Computed values

We ran r2SCAN+rVV10 on an adsorbed Pd6 cluster on an α-cristobalite SiO2(101) slab with areal densities of 2.4 nm⁻² for OSi(CH3)3 and 2.4 nm⁻² for OH (lowest-energy flat-lying configuration) (remark: may include a change of the surface itself; an atom lies within the surface; the flat form may be barely stable, or a saddle; the flat form isn't level) and found that its minimum Pd-Pd interatomic distance in the cluster is 2.58 angstrom, its shortest interatomic distance to H in the surface is 1.70 angstrom, its net Bader charge of the cluster is 0.01 e, its Hirshfeld net spin population N↑ − N↓ of the cluster is 0.0 Bohr magnetons and its E_adh (vs. isolated cluster at its as-adsorbed geometry, positive if bound) is 5.24 eV. We ran harmonic transition-state theory on RPBE//rev-vdW-DF2 on the reaction Al(EtCp)* → Al* + (EtCp)* on Al-terminated Ni2Al3(10-11) (remark: DFT didn't follow the whole path) and found that its log10 of the forward rate coefficient in s⁻¹ at 200 °C is -0.5, its log10 of the forward rate coefficient in s⁻¹ at 300 °C is 1.6, its log10 of the forward rate coefficient in s⁻¹ at 400 °C is 3.0, its log10 of the reverse rate constant in s⁻¹ at 300 °C, per site at unit coverages is 0.6 and its log10 of the probability of reaction per surface impingement from the gas at 300 °C is -5.3. When the N–vacancy complex (N(Ge)–V(Ge)) in Ge (most stable configuration of each charge state) is calculated with HSE, the ΔEf (q = -2, EF = E_VBM) at a hydrostatic volume change ΔV/V0 = -1.5% is -249 meV, the ΔEf (q = -2, EF = E_VBM) at a hydrostatic volume change ΔV/V0 = +1.5% is 222 meV, the ΔEf at -2% biaxial strain in the (001) plane, lowest-energy defect orientation, q = -2, EF = E_VBM is -797 meV, the ΔEf at +2% biaxial strain in the (001) plane, lowest-energy defect orientation, q = -2, EF = E_VBM is -87 meV, the formation enthalpy change of the defect in charge state -2 with uniaxial loading along [110] to -1% strain, preferred orientation, Fermi energy at the valence-band edge is -358 meV and the formation enthalpy change of the defect in charge state -2 with uniaxial loading along [110] to +1% strain, preferred orientation, Fermi energy at the valence-band edge is -61 meV. When an interstitial S atom in TaSi2 (P6_222) (stablest site, S sits on Si site and the ousted Si moves off-lattice, S surrounded by 3 Si and 4 Ta atoms, host Si shifted off lattice sites) is calculated with r²SCAN, the S Bader charge is -1.46 e and the Bader atomic volume of sulfur is 15.9 Å^3. When the Be–Ti complex (Be(Ga)–Ti(Ga)) in beta-Ga2O3 (C2/m) (most stable configuration of each charge state) is calculated with HSE (remark: not checked against measurements), the V_rel (q = 0) is -6.6 Å^3, the slope of the defect formation energy versus biaxial strain in the (001) plane (tensile positive) for charge state 0 is 128 meV/% and the strain derivative of the defect formation energy under uniaxial tension along [100], charge state 0 is 19 meV/%. When an ordered monolayer of the silanetriol C12H12O3Si (O-H* + R-Si(OH)3 → O-Si(OH)2R* + H2O, R = biphenyl-4-yl) on 4H-SiC(0001):OH, with a 1:1 ratio of OH to top-layer Si atoms (4.88 × 10¹⁴ molecules/cm², 2 per cell) is calculated with rev-vdW-DF2 (remark: not checked against measurements; on the hexagonally stacked one of this polytype's two terraces; the silanes aren't cross-linked; a packing that reacted further is lower, so the layer may not last), the ΔE_rxn per molecule (vs uncoated surface + gas, negative if favourable) is 0.18 eV and the ΔE_rxn per unit area (vs uncoated surface + gas, negative if exothermic) is 0.9 eV/nm². When the O atom (of those within 4 Å) whose 1s level changes most at an O vacancy holding one H (charge +1) in amorphous Ga-Zn-O with Ga:Zn = 2:1 is calculated with HSE06 on r2SCAN geometries (remark: such values missed their lab check; a learned potential made the glass; some sites include a lasting rearrangement of the glass), the size of the quadrupole coupling C_Q of ¹⁷O, mean over the 8 sites where it's bonded to 3 Ga is 5.89 MHz and the unsigned ¹⁷O QCC (C_Q), avg. of the 4 O(1 Ga, 2 Zn) sites is 5.18 MHz. We ran LAK on r2SCAN geometries on an O atom (bonded to 2 In and 2 Zn; 2.84 Å from the defect) at interstitial H (charge -1; as H on metal; nearest metals In at 1.8 Å, Zn at 1.9 Å, Zn at 2.5 Å, Zn at 3.0 Å and Zn at 3.0 Å) in amorphous phase of In-Ga-Zn-O with 1:3:6 cation stoichiometry (remark: such values missed their lab check; a learned potential made the glass; usually not the lowest form at this charge) and found that its ¹⁷O C_Q is -2.26 MHz. When the Mg–vacancy complex (Mg(Al)–V(O)) in alpha-Al2O3 (R-3c) (μ_tot(q = +1) = 0 μB, μ_tot(q = 0) = 1 μB) is calculated with DD-r2SCAN, the charge-state transition level (+/0) referenced to the VBM is 4.98 eV and the charge-state transition level (+/0) under the CBM is 5.17 eV. When Ge on In's site next to Zn on In's site in bixbyite In2O3 (Ia-3) (charge 0, on the In site with 6 O at 2.18 Å and the In site with 6 O at 2.13 to 2.23 Å, atom: Ge with 6 O at 1.88 to 2.00 Å, part of the defect) is calculated with r2SCAN ΔSCF (remark: such values missed their lab check), the Ge 2p core-level binding energy shift relative to substitutional Ge on the In site in charge state +1 is -0.52 eV, the initial-state contribution to the Ge 2p core-level shift relative to substitutional Ge on the In site in charge state +1 is -0.52 eV and the final-state relaxation contribution to the Ge 2p BE shift (reference: Ge on the In sublattice at charge +1) is 0.00 eV. When Ir(C2H4)2(acac) adsorbed on Ir(211) precovered with 7.7 O per nm² (1.82 nm² cell, acac: acetylacetonate) is calculated with optB88-vdW//rev-vdW-DF2 (remark: the same calculation in rev-vdW-DF2 missed its lab check on clean surfaces; it may split as it lands), the ΔE_ads relative to the clean surface (positive = weaker adsorption) is 0.67 eV. We ran rev-vdW-DF2 on NO* dissociation to N* + O* at the Hf/N-terminated HfN(100) surface (remark: not checked against measurements) and found that its ΔE_rxn (species adsorbed separately) is -1.18 eV. When WF6 adsorbed on bare amorphous HfO2 (coverage 0.84 per nm², intact) is calculated with r2SCAN+rVV10 (remark: one small patch, and a learned potential made the glass; at best metastable, as a reacted form is lower in r2SCAN+rVV10; a bond of the surface opens), the surface deformation energy is 5.25 eV, the adsorbate strain energy (distortion/interaction analysis) is 5.22 eV, the ΔE_int of the deformed adsorbate and slab is -13.27 eV and the nonlocal dispersion contribution to the adsorption energy is -0.45 eV. We ran PBEsol on HSE06 geometries on the Fe–Be complex (Fe(Ga)–Be(i)) in GaN (charge +2, spin 5/2, about Cs symmetry, nucleus: Ga with 4 N at 1.94 to 1.96 Å, 3.22 Å from the atom with the most spin, mean of 2 alike) and found that its CQ(⁶⁹Ga) is 5.59 MHz and its N↑ − N↓ in the atom's Voronoi cell is 0.014 electrons. When Pt on Mg's site in MgO (Fm-3m) (net spin 0 μB at charge +2 and 1 μB at charge +1) is calculated with r²SCAN (remark: the carrier changes its orbital on the way; from an extrapolated curve; such barriers missed their lab check, and real ones can be far lower), the ΔEb for electron capture, q = +2 (classical, from potential energy curves along the configuration coordinate) is 0.73 eV. We ran harmonic transition-state theory on RPBE//rev-vdW-DF2 on CH3CH(CH3)NCHCH3* dissociation to CH3CH(CH3)NCCH3* and H* on NiSi(010) with mixed Ni/Si termination (indexed with b < a < c) and found that its log10 of the forward rate coefficient in s⁻¹ at 200 °C is 6.4, its log10 of the forward rate coefficient in s⁻¹ at 300 °C is 7.7, its log10 of the forward rate coefficient in s⁻¹ at 400 °C is 8.5, its log10 of the reverse rate constant in s⁻¹ at 300 °C, per site at unit coverages is 6.1 and its log10 of the probability of reaction per surface impingement from the gas at 300 °C is -5.0. When gaseous TeF3 (name: tellurium trifluoride) is calculated with G0W0@ωB97X-D3(BJ)//ωB97X-D3(BJ) (remark: not checked against measurements), the binding energy of occupied level 13, counted from the highest, with levels of like energy grouped is 22.6 eV, the binding energy of occupied level 14, counted from the highest, with levels of like energy grouped is 35.9 eV and the binding energy of occupied level 15, counted from the highest, with levels of like energy grouped is 37.5 eV. We ran r²SCAN on an O atom (bonded to 1 In and 2 Ga; 3.67 Å from the defect) at an O vacancy (charge 0; the missing O was bonded to 1 In and 2 Ga; nearest metals In at 1.5 Å, Ga at 1.9 Å, In at 3.2 Å, Ga at 3.2 Å and Ga at 3.4 Å) in amorphous In-Ga-O with In:Ga = 2:1 (remark: such values missed their lab check; a learned potential made the glass; includes a lasting rearrangement of the glass) and found that its ¹⁷O C_Q is 5.04 MHz and its asymmetry parameter η of the electric field gradient tensor is 0.82. When the Ga–Mn complex (Ga(Si)–Mn(i)) in Si (charge +1, spin 5/2, about C3v symmetry, nucleus: Si with 3 Si at 2.35 to 2.40 Å, 1 Ga at 2.49 Å and 1 Mn at 2.71 Å, 2.71 Å from the atom with the most spin, mean of 3 alike) is calculated with PBEsol on HSE06 geometries (remark: the isotropic part lacks core polarization), the isotropic hyperfine interaction with the ²⁹Si nucleus is -4.49 MHz and the silicon-29 dipolar hyperfine coupling constant (A∥ − A_iso)/2 is -2.05 MHz. When the Se recoil in WSe2 (2H form, one trajectory with 46.9 eV transferred to an atom bound to 3 tungsten atoms, supercell of 150 atoms at 0 K on the r2SCAN+rVV10 lattice, initial momentum approx. 3° off [000-1] and 128° off the direction toward a bonded neighbour, its line passing 0.2 Å from the W site 4.9 Å further on) is calculated with r²SCAN (remark: not checked against measurements), the maximum potential energy along the trajectory relative to the perfect crystal is 34.02 eV. We ran r2SCAN+rVV10 on rev-vdW-DF2 geometries on an ordered monolayer of the carboxylic acid C8H8O2 (R-COOH → RCOO* + H*, R = benzyl, H* on a surface anion) on bare monoclinic ZrO2(-111) substrate (4.51 × 10¹⁴ molecules/cm², 2 per cell) (remark: this kind of calculation missed its lab check; such changes were mostly too negative) and found that its surface-dipole contribution to the work function change on coating (vacuum-level step, no band bending) is -0.72 eV. We ran r2SCAN-D4/SMD//B3LYP-D4 on the aqueous cleavage of the Si-B bond of SiH2(OH)-BH3⁻ (a cluster model of boron-doped silicon) by water (helped by H3PO4) (3 extra explicit H2O, [etchant] = 1 M, direct route, no adduct) (remark: this method missed its lab check; the change with temperature is unreliable) and found that its decadic logarithm of the Eyring–Polanyi rate per bond in s⁻¹ at 80 °C with etchant at 1 mol dm⁻³ is 2.5 and its decadic logarithm of the Eyring–Polanyi rate per bond in s⁻¹ at 160 °C with etchant at 1 mol dm⁻³ is 2.6. We ran r²SCAN on Mn at the coincidence interface of Ir(111) with TiN(001) (one solute atom per 1.02 nm², matched at 16:11 surface cells, rotated by 4.3°, TiN strained by 3.6% and 0.3%) (remark: this method missed its lab check; an idealized interface, with no sites tried inside the TiN) and found that its ΔW_sep per solute atom (Rice-Wang), solute on the Ir fracture surface, negative for embrittlement is -0.09 eV and its change in work of separation per unit area (solute on the Ir fracture surface) is -0.01 J m⁻². We ran r²SCAN on a Zn atom (bonded to 4 O; 2.30 Å from the defect) at an O vacancy with one H 3.3 Å away (charge -1; as H on metal; the missing O was bonded to 2 In and 2 Zn; the metals nearest to the vacant site are In at 1.6 Å, Zn at 1.8 Å, Zn at 2.0 Å, Zn at 2.3 Å and Zn at 3.6 Å) in amorphous phase of In-Ga-Zn-O with 5:1:6 cation stoichiometry (remark: not checked against measurements; a learned potential made the glass; it may ionize in a larger cell; metals trap two of the electrons, and in HSE06 such forms are almost never as stable as charge +1; without the cell's charged background, about 0.2 eV higher per unit of positive charge; with the core hole its sign may differ) and found that its initial-state zinc 1s core-electron binding energy minus its mean value in the film without defects is 0.27 eV and its initial-state Zn 1s core-level binding energy shift relative to the same atom in the defect-free structure is 0.04 eV.